Simulation summary

## an O vacancy with added H near the interface of Al2O3 on In-terminated InP(001), 0.1 Å into the amorphous Al2O3 from interface 1, the upper cation-terminated (001) face of InP against Al2O3
HSE06 results
remark: one site in one model; includes a wider rearrangement of the stack; not checked against measurements
binding energy of H referenced to interstitial H (4.4 Å into the amorphous Al2O3), Fermi energy at the CBM of InP, positive = bound: -0.63 eV